DFT results

Formula & Symmetry & Case & measured & Functional & Remark & Result \\
\hline
Mg8Au2Cu4AlGa & P2/m & - & - & GGA-PBEsol & - & density 5.918 g/cm³; average nearest-neighbor distance 2.727 Å; average nearest-neighbor distance around Ga (CN = 8) 2.788 Å; average nearest-neighbor distance around Al (CN = 8) 2.826 Å \\
Mg2La8In & C2/m & - & - & GGA-PBEsol & - & density of electronic states g(E) within roughly 0.4 eV on either side of the Fermi level 1.173 states/eV per atom \\
CrPd2O6 & - & freestanding sheet & - & HSEsol & doubtful & calculated maximum gap around the Fermi energy 1.426 eV \\
ilmenite-type NaMnCl3 & - & - & formation enthalpy = -214.5 kcal/mol (298 K, solution calorimetry) & GGA-PBEsol & - & formation energy from the elements -1.37 eV atom⁻¹ \\
Co2Pt6Ni & Fmmm & (010) surface, 5.6 Å film & - & MACE-MPA-0 (machine-learned potential) & - & specific surface energy 1.61 J/m2 \\
YLuO3 & R-3 & (0001) surface, 9.9 Å film & - & HSE & - & electron affinity (EA) 0.90 eV \\
W4C3 & R-3m & (11-20) surface, 7.5 Å film & - & r²SCAN & - & average nearest-neighbor distance 2.077 Å; film thickness measured between the outermost atomic centers 6.386 Å; shortest nearest-neighbor distance 2.009 Å \\
BaPb3O4 & Pm & - & - & rev-vdW-DF2 & - & cell volume per atom 19.5 Å³ per atom \\